{"formula": "TaWIr6", "sg": "P4/mmm", "xc": "r2SCAN meta-GGA", "absorptive part of the interband relative permittivity at 0.5 eV": 9.5, "absorptive part of the interband relative permittivity at 0.75 eV": 24, "absorptive part of the interband relative permittivity at 1 eV": 30, "absorptive part of the interband relative permittivity at 1.25 eV": 41, "absorptive part of the interband relative permittivity at 1.5 eV": 37, "absorptive part of the interband relative permittivity at 2 eV": 39}
{"formula": "YPd3Ga4", "sg": "P4/mmm", "xc": "r2SCAN meta-GGA", "absorptive part of the interband relative permittivity at 0.5 eV": 73, "absorptive part of the interband relative permittivity at 0.75 eV": 47, "absorptive part of the interband relative permittivity at 1 eV": 36, "absorptive part of the interband relative permittivity at 1.25 eV": 21, "absorptive part of the interband relative permittivity at 1.5 eV": 14, "absorptive part of the interband relative permittivity at 2 eV": 9.7}